Within PBE+D3(BJ), ScVAs2Br2 (No. 6) (uniaxially strained by +1% along [010]) (remark: doubtful) is found to have a reciprocal of the direction-averaged inverse hole effective mass of 1.856 m₀.